DFT results

crystal	symmetry	system	experiment	functional	remark	result
Mo$_2$S$_2$SeTe	-	2D sheet, +0.8% in-plane biaxial strain	-	MGGAC	doubtful	ionization energy 6.17 eV
Y3ScGeBiTe2	Pm	-	-	HSE	-	formation energy -1.32 eV per atom
orthorhombic Mn$_3$CuAl$_4$	Pmmm	(001) biaxial strain, ε$_∥$ = +2.4%, ε$_⊥$ = 0	-	GGA-PBEsol	-	density of states within about 0.2 eV of the Fermi level 0.856 states/eV per atom; spin polarisation near the Fermi level -38.37 %; largest spin moment on one atom 2.074 μB; energy relative to the unstrained cell 14.73 meV/atom; mean in-plane stress, positive in tension 6.922 GPa
orthorhombic Cu$_5$Fe	Cmmm	-	-	PET-OMat-S (machine-learned potential)	-	bulk modulus 141 GPa
orthorhombic CF$_4$	Cmc2$_1$	under 2 GPa	-	r2SCAN+rVV10	doubtful	hole mass (harmonic mean over directions) 6.611 m_e
monoclinic AuAl	P2$_1$/m	-	-	HSE	-	density of states within about 0.2 eV of the Fermi level 0.193 states/eV per atom
TaRu5CoAl5	I-4m2	-	-	GGA-PBEsol	-	lowest optical phonon at the zone centre (negative if imaginary) 117.5 cm⁻¹
monoclinic CoNiSi$_2$	P2$_1$/m	-	-	GGA-PBEsol	-	volume 11.1 Å³ per atom
monoclinic CdAl$_2$O$_4$	P2$_1$/m	(001) biaxial strain, ε = -1%	-	r²SCAN	-	volume 10.1 Å³ per atom
orthorhombic BaLa$_2$O$_4$	Cmcm	-	-	GGA-PBEsol	-	electron effective mass 0.75 electron masses
Au6InSb	Pmm2	+3% uniaxial strain along [100], other dimensions held	-	r²SCAN	doubtful: the k-mesh, or the interpolation on it, may be too coarse	density of states within about 0.2 eV of the Fermi level 0.294 states/eV per atom
monoclinic ordered LaAl$_{0.75}$Ga$_{0.25}$	C2/m	-	-	HSE	-	volume 26.4 Å³ per atom
tetragonal Na$_2$MgSnS$_4$	I-42m	-	-	TASK	doubtful	electron effective mass 1.24 electron masses
hexagonal NbAg$_2$	P6/mmm	-	-	GGA-PBEsol	-	lowest optical phonon at the zone centre (negative if imaginary) 61.17 cm⁻¹
Ir4Au5Ni	P4/mmm	-	-	SevenNet-0 (machine-learned potential)	without LO-TO splitting	highest zone-center phonon 172 cm⁻¹
C10H4Bi2S2	P21/c	+1% biaxial strain in the (001) plane	-	rVV10	-	density of states within about 0.4 eV of the Fermi level 0.111 states/eV per atom; energy relative to the unstrained cell 0.563 meV/atom; mean in-plane stress, positive in tension 0.624 GPa
bcc Ta	-	[001]–[110] shear strain: +2.25%	-	HSE	-	density of states within about 0.2 eV of the Fermi level 1.080 states/eV per atom; mean Fermi velocity 7.018 10⁵ m/s
tetragonal Ti$_2$Ag	I4/mmm	-2.25% strain applied along the [001] axis	-	EAM (force field)	-	volume 17.9 Å³ per atom
cubic ScCu$_5$	F-43m	-	-	LDA+SOC	-	density of states within about 0.2 eV of the Fermi level 0.575 states/eV per atom
monoclinic BePbPSb	Cc	-	-	PET-MAD-S 1.6 (machine-learned potential)	without LO-TO splitting	highest zone-center phonon 574 cm⁻¹
tetragonal LaCrCl$_2$F$_4$	I4/mmm	(001) biaxial strain, ε$_∥$ = +2%, ε$_⊥$ = 0	-	r2SCAN+rVV10	-	largest spin moment on one atom 2.561 μB; orbital moment of the most magnetic element -0.031 μB; energy relative to the unstrained cell 10.84 meV/atom; mean in-plane stress, positive in tension 3.603 GPa
hcp Cu	-	-	Cu (3-layer polytype, Fm-3m): Debye temperature = 315 K (calorimetric, Debye curve matched to heat capacity at half of 3R)	EAM (force field)	-	elastic Debye temperature 329.1 K
MnNi2	Immm	-	-	GGA-PBEsol	not the ground state	density 9.082 g/cm³; mean distance to the nearest neighbour 2.453 Å; lattice constant a 2.459 Å; lattice constant b 3.455 Å; lattice constant c 7.417 Å; mean distance from the Mn site to its 12 nearest neighbours 2.458 Å
rhombohedral Rb$_2$K$_2$CdBi$_2$	R-3m	(10-10) biaxial strain, ε = +2%	-	B3PW91	-	calculated smallest direct gap 1.281 eV